4H-SiC, (V_C + Si_C) complex, 4H polytype, charge -1, C1 symmetry, atom: the defect's Si, with 4 Si as neighbours / r²SCAN / largest principal self-force constant with all other atoms frozen 26.8 eV/Å² / on-site force constant along the intermediate principal axis (all other atoms fixed) 25.6 eV/Å² / smallest eigenvalue of the on-site force-constant matrix with all other atoms held fixed 20.9 eV/Å²
zincblende AlAs, (H_i + Si_Al) complex, charge 0, C3v symmetry, atom: the defect's H, with 1 Si as neighbours / r²SCAN / largest principal self-force constant with all other atoms frozen 11.6 eV/Å² / on-site force constant along the intermediate principal axis (all other atoms fixed) 2.85 eV/Å² / smallest eigenvalue of the on-site force-constant matrix with all other atoms held fixed 2.85 eV/Å² / ΔZPE (H − D, harmonic approximation) 63 meV